RPBE ΔSCF on r2SCAN+rVV10 geometries predicts that a surface Co atom (bonded to 9 Co, and to O of the adsorbate; 0.1 Å above the adsorbate-free surface's top heavy atom) beside intact adsorbed tricarbonyl(1,3-cyclohexadiene)ruthenium on bare Co(0001) (coverage 1.19 per nm²) (remark: its lab check passed, but had no case like this; its calibration, in a metal, may not carry over; about the mean of a spin-split line) has an EB(Co 2p3/2) (EF = 0, calibrated to one experimental line) of 778.05 eV. r2SCAN ΔSCF on r2SCAN+rVV10 geometries gives a surface Co atom (bonded to 7 Si, and to Ti of the adsorbate; 0.5 Å below the adsorbate-free surface's top heavy atom) beside intact adsorbed TiBr4 on (111)-oriented CoSi2 with a bare surface ending in the atomic planes Si, Co, Si (coverage 0.91 per nm²) (remark: its lab check passed, but had no case like this; partly dissociated, with a bond stretched by over 18%; its calibration, in a metal, may not carry over; at best metastable, as a reacted form is lower) an EB(Co 2p3/2) (EF = 0, calibrated to one experimental line) of 778.86 eV.